| Compound | Symmetry | Functional | Remark | Mixing energy relative to Si<sub>3</sub>Ge<sub>3</sub>N<sub>8</sub> and Sn<sub>3</sub>Ge<sub>3</sub>N<sub>8</sub> in the Pm structure [meV per atom] |
|---|---|---|---|---|
| ordered Sn<sub>0.5</sub>SiGe<sub>1.5</sub>N<sub>4</sub> | Pm | HSEsol | doubtful: it includes the strain energy of another functional's geometry | 71.59 |